First-principles data

The (001) face of orthorhombic Au2BaSiSe4 in I222 (12.4 Å thick film) was studied in r2SCAN+rVV10, where its ionization potential equals 5.42 eV. The (010) face of orthorhombic Zn2MgTe3 in Cmc21 (11.4 Å thick film) was studied in PBEsol, where its ionization potential equals 5.32 eV.